Calculated properties

compound	system	theory	result
first-order saddle point on the gas-phase protolysis pathway from MoCl3F2 + HF to MoCl2F3 + HCl	doublet PES	ωB97X-D3(BJ)	interatomic distance R(H-Cl) of the incipient bond 1.46 Å; MBO of the forming H–Cl bond 0.61
the reactant complex of the gas-phase protolysis ScCl2F + HF → ScClF2 + HCl	singlet	ωB97X-D3(BJ)	H–Cl separation for the bond created by the reaction 2.07 Å; MBO of the H–Cl bond that forms in the reaction 0.14
first-order saddle point on the gas-phase protolysis pathway from Hf(OH)2Cl2 + H2O to Hf(OH)3Cl + HCl	on the singlet potential energy surface	ωB97X-D3(BJ)	interatomic distance R(H-Cl) of the incipient bond 1.39 Å; MBO of the forming H–Cl bond 0.74
the transition state of the gas-phase protolysis MoO(OH)2Cl2 + H2O → MoO(OH)3Cl + HCl	singlet path	ωB97X-D3(BJ)	interatomic distance R(H-Cl) of the incipient bond 1.44 Å; MBO of the forming H–Cl bond 0.66
post-reaction complex of the gas-phase protolysis RuHCl(CO)3 + H2 → RuH2(CO)3 + HCl	spin singlet	ωB97X-D3(BJ)	H–Cl separation for the bond created by the reaction 1.28 Å; MBO of the H–Cl bond that forms in the reaction 0.95
first-order saddle point on the gas-phase protolysis pathway from SiCl(CH3)3 + CH3CH2OH to Si(CH3)3(OCH2CH3) + HCl	on the singlet potential energy surface	ωB97X-D3(BJ)	interatomic distance R(H-Cl) of the incipient bond 2.02 Å; MBO of the forming H–Cl bond 0.15
the reactant complex of the gas-phase protolysis Nb(OH)Cl4 + H2O → Nb(OH)2Cl3 + HCl	singlet	ωB97X-D3(BJ)	H–Cl separation for the bond created by the reaction 2.69 Å; MBO of the H–Cl bond that forms in the reaction 0.00
first-order saddle point on the gas-phase protolysis pathway from ReCl5 + HI to ReCl4I + HCl	on the S = 1 surface	ωB97X-V	interatomic distance R(H-Cl) of the incipient bond 1.65 Å; MBO of the forming H–Cl bond 0.36